| Formula | Space group | System | Theory | Valence band maximum below the vacuum level [eV] |
|---|---|---|---|---|
| hexagonal Sr4Zn3F14 | P-62m, No. 189 | (10-10) surface, F-terminated, with SrF beneath, from the bulk band edges | DFT (r2SCAN) | 8.1 |
| trigonal Sr3Te2Se | P-3m1, No. 164 | (10-10) surface, terminated by a half layer of SrSe, with SrTe beneath, from the bulk band edges | r²SCAN+rVV10 | 4.5 |